DFT results

When a full inhibitor layer of (dimethylamino)dimethyl(octyl)silane (bound by SiMe2(nOct)(NMe2) + H* → SiC10H23* + C2H7N) on a-HfO<sub>2</sub> (6.7 OH/nm²) (1.19 nm² supercell, coverage of 2.5 molecules/nm²) is calculated with r2SCAN+rVV10 (remark: one patch of a glass that a learned potential made; sensitive to the site; this layer may not form), the absolute energy of the slab's highest occupied level (vs. vacuum) is -5.61 eV and the E<sub>LUMO</sub> of the slab relative to E<sub>vac</sub> is -1.29 eV.